| Formula | Symmetry | Theory | Remark | Formation enthalpy [eV atom⁻¹] |
|---|---|---|---|---|
| InGaSbAs | #129 | OFR2 | doubtful: it includes the strain energy of another functional's geometry | 0.0 |
| Rh4Zn3Al | #139 | SevenNet-l3i5 (machine-learned potential) | - | -0.6 |
| MgCd4Te5 | #119 | DFT (PBEsol) | - | -0.5 |
| HgCd3ZnTe5 | #160 | DFT (r2SCAN) | - | -0.5 |
| NaScTe2 | #194 | DFT (LDA) | - | -1.2 |
| Sc6Li2CdGa3 | Immm | DFT (r2SCAN) | - | -0.4 |
| Ge3S5Se | Cm | HSE06+D3(BJ) | - | -0.4 |
| HfTaW4 | #65 | DFT (PBEsol) | - | 0.0 |
| TiMoRh3Co3 | #115 | BLYP | - | -0.3 |
| Nb3Al3Si2C4 | #164 | mBEEF | - | -0.2 |
| Ag2HgSnSe4 | #121 | r2SCAN+D3(BJ) | - | -0.3 |
| BaSrCa2Au4Ag4 | #12 | DFT (PBEsol) | - | -0.5 |